{"formula": "hexagonal MoWS4", "sg": "P-6m2", "case": "uniaxial [1-100] strain of +2%", "xc": "PBE+D3(BJ)", "energy relative to the unstrained cell [meV/atom]": 4.543, "uniaxial stress, positive in tension [GPa]": 4.314}
{"formula": "orthorhombic GaIn7", "sg": "Cmmm", "case": "+1.5% strain along the [100] axis, no transverse cell relaxation", "xc": "PET-OMat-S (machine-learned potential)", "energy relative to the unstrained cell [meV/atom]": 0.963, "uniaxial stress, positive in tension [GPa]": 0.767}